Within PBEsol, a neutral Ti vacancy defect (VTi) (site 2 of 3) in tetragonal Ti-Cu-Al compound TiCu2Al [P4mm] (supercell size: 48 atoms) is found to have a DOS within ~0.4 eV of E_F of 0.594 states/eV per atom. The (010) facet of monoclinic RbO2 (rubidium oxide) [C2/c] (9.0 Å slab) was studied in r²SCAN, where its work function φ equals 3.8 eV. A neutral Sb vacancy defect (VSb) (site 3 of 3) in trigonal Ga2B4As3Sb3 [P3m1] (36-atom supercell, referenced to the pure elements) was studied in SevenNet-0 (machine-learned potential), where its formation enthalpy equals 1.3 eV. The (001) surface of MgScZn3 [Cmcm] (4.3 Å film) was studied in HSE06, where its DOS within ~0.2 eV of E_F equals 0.571 states/eV per atom. A sheet of Pt3TeS4Se was studied in rev-vdW-DF2 (remark: doubtful), where its E_vac − E_VBM equals 5.5 eV. Within BEEF-vdW, the (110) tetragonal Nb-Cu compound NbCu2 surface [I4/mmm] (9.6 Å slab) (remark: doubtful: it includes the strain energy of another functional's geometry) is found to have an E_surf of 1.9 J/m². Within HSE06, La replacing Ba (LaBa) in hexagonal Ba-Mg-Au compound BaMgAu [P-6m2] (substitution level 1/8) is found to have a DOS within ~0.4 eV of E_F of 0.672 states/eV per atom. Within PBEsol, Ta3NbZn4 [I4mm] is found to have an average volume per atom of 16 A^3/atom. trigonal Sr3Al3Ge2NbO14 [P321] was studied in DD-PBE0, where its calculated bandgap equals 6.7 eV. A neutral Ni-on-Ag antisite defect (NiAg) in monoclinic Co-Ni-Ag compound Co4Ni3Ag [P2/m] (supercell size: 32 atoms) was studied in optPBE-vdW, where its DOS within ~0.4 eV of E_F equals 1.220 states/eV per atom, its spin polarization around the Fermi energy equals -71.47 %, its total spin moment m_s of the cell equals 34.64 μ_B and its maximum local spin moment equals 1.723 μ_B. monoclinic ScBi3Se6 (scandium bismuth selenide) [P21/m] was studied in HSE06, where its calculated min. direct gap equals 1.427 eV and its directionally averaged hole effective mass (harmonic mean) equals 0.774 mₑ. Within r²SCAN, orthorhombic ZnHg2SSe2 [Cmc21] is found to have an average volume per atom of 26 A^3/atom. Within r²SCAN, a neutral Bi-on-Sc antisite defect (BiSc) in orthorhombic Sc2WBiO8 (scandium tungsten bismuth oxide) [Cmmm] (supercell size: 24 atoms) is found to have a mean outward NN displacement Δr around the defect of 0.129 angstrom and a max. displacement of host atoms of 0.524 angstrom. Ga replacing Tl (GaTl) (site 1 of 2) in rhombohedral TlInBr3 (thallium indium bromide) [R3] (substitution level 1/6) was studied in HSE06, where its calculated largest energy gap near the Fermi level equals 2.350 eV and its calculated occupied-unoccupied gap equals 2.350 eV. Within HSE06+D3, a nanosheet of monoclinic Sr2CaI6 (strontium calcium iodide) [C2/m] (2 monolayers) is found to have a cleaving energy of 0.1 J/m². The (100) surface of Hg3ZnSe4 [I-42m] (12.0 Å film) was studied in LDA, where its calculated min. direct gap equals 0.495 eV. Si7C [Cm] was studied in r²SCAN, where its a equals 17.45 angstrom, its b-axis lattice constant equals 14.50 angstrom and its lattice parameter c equals 12.07 angstrom. orthorhombic Cs2TaBrCl3I2 [Fmm2] was studied in r2SCAN+SOC (remark: doubtful: a missing or small moment may come from starting with too little spin, or none), where its DOS within ~0.4 eV of E_F equals 0.618 states/eV per atom. Within r²SCAN, Ti4SnTe8 [F-43m] (remark: doubtful) is found to have a min. optical phonon freq. at Γ (imag. as negative) of -441.4 cm^-1. Within r²SCAN, orthorhombic Sr-Pd-Ga-Sn compound Sr3Pd3Ga2Sn [Amm2] (remark: doubtful: the cells may differ in a second way, such as a distortion that only some of them made, so their differences needn't come from the stated change) is found to have a calculated density of 6.609 g/cm³, a mean distance to the closest neighbouring atom of 2.821 angstrom, an a of 4.344 angstrom, a b-axis lattice constant of 12.54 angstrom, a lattice parameter c of 7.752 angstrom and an average bond length from Ga to its 6 closest atoms of 2.869 angstrom. orthorhombic BaInAs (barium indium arsenide) [Pnma] was studied in HSE06, where its DOS within ~0.4 eV of E_F equals 0.152 states/eV per atom. The (100) facet of tetragonal CaMnNiP2 (calcium manganese nickel phosphide) [I-4m2] (3.8 Å slab) was studied in LDA, where its total magnetic moment per atom equals 0.5 μ_B/atom. Within PBEsol, Ba3Sr3Bi2SbCl3 [Cm] is found to have an average volume per atom of 36 A^3/atom. monoclinic FeNb2S6 (iron niobium sulfide) [Cm] was studied in PET-OMat-S+D3(BJ) (machine-learned potential), where its average volume per atom equals 17 A^3/atom.